Calculated properties

Zn4TeSe3 (R3m); strained cells' levels (r²SCAN, without spin-orbit coupling); electron deformation potential 5.9 eV
BaSe2S (P-421m); strained cells' levels (r²SCAN, without spin-orbit coupling); electron deformation potential 0.5 eV
Sc2Se2S (Fddd), temperature: 600, bands: hse06, carriers: electrons, doping: 19; strained cells' levels (r²SCAN, without spin-orbit coupling); electron deformation potential 2.8 eV
Al2GeTe (I-42d); strained cells' levels (r²SCAN, without spin-orbit coupling); electron deformation potential 1.8 eV